First-principles data

Au1 In8 Pd1 (space group C222) was studied in MACE-MPA-0 (machine-learned potential), where its volume equals 25 Å³ per atom. Cd4 S5 Te1 Zn2 (space group P3m1) (under 2 GPa) was studied in GGA-PBE (remark: without LO-TO splitting), where its top optical phonon equals 324 cm⁻¹.